First-principles data

In7NP6 (Cm), Si_{P} (site 3 of 3), 1 out of 12 by r2SCAN+rVV10 => substitution energy 1.98 eV
4H-silver (P63/mmc), Cu_{Ag} (site 2 of 2), 1 out of 36 by HSE06 => substitution energy 0.29 eV
Ga2Al2N3P (R3m), Hg_{Al} (3-fold site), 1 out of 8 by PBEsol => substitution energy 2.71 eV
titanium disulfide (TiS2) (I41/amd), Sc_{Ti}, 1 out of 8 by MACE-MPA-0 (machine-learned potential) => substitution energy -0.65 eV